Simulation summary

At the PBE level, the (0001) surface of hcp cobalt (P6_3/mmc, No. 194) (film thickness 18.1 Å) shows a surface energy of 2.1 J/m². In the lab, Co (β (HCP), P63/mmc) shows a mean surface energy of 2.1 J/m².